LuZnPO (space group R-3m), -1.2% uniaxial strain along [0001]; PBEsol; E_strained − E_unstrained: 1.312 meV atom⁻¹; uniaxial stress (+ tensile, − compressive): -2.151 GPa
CoMn₂TaO₆ (space group P1); optB86b-vdW; computed band gap: 0.0 eV
Fe₂Co (space group I4/mmm); PBEsol; magnetic moment per atom: 2.3 μ_B/atom
LaMoN3 (space group P21/m); HSE06; computed band gap: 2.4 eV
Ag2SiSe3 (space group Cc); PET-OMat-S+D3(BJ) (machine-learned potential); lowest Γ-point phonon frequency excluding acoustic modes (imaginary reported as negative): 36.63 cm^-1
Ti₂CrIr₂NiAl₂ (space group P4̄m2); BEEF-vdW; volume: 14 Å³/atom
Ga6Al2Se5S3 (space group P3m1), at 3 GPa; CAM-B3LYP; computed band gap: 4.2 eV
TaRuGe (space group P6̄m2); PBEsol; volume: 15 Å³/atom
SrNi₂O₆ (space group P3̄1m); PBEsol; G_H: 38.22 GPa; Hill-averaged Young's modulus: 102.7 GPa; elastic modulus C11: 184.5 GPa; elastic modulus C12: 101.8 GPa; elastic modulus C13: 77.41 GPa; elastic modulus C33: 129.3 GPa
HfGeO₄ (space group P4̄m2); MS2 (remark: doubtful); hole effective mass m_h* harmonically averaged over directions: 1.553 mₑ
Co₂B₃ (space group P6₃/mmc); r²SCAN; average DOS within approximately ±0.2 eV of the Fermi level: 0.443 states/eV per atom
Pd2AgCu2In (space group P-6m2); SevenNet-l3i5 (machine-learned potential); elastic modulus C44: 13.85 GPa; VRH Poisson's ratio: 0.417; longitudinal wave velocity of the polycrystalline aggregate: 3.966 km s⁻¹; polycrystalline transverse sound velocity: 1.494 km s⁻¹; Debye temperature (elastic): 202.0 K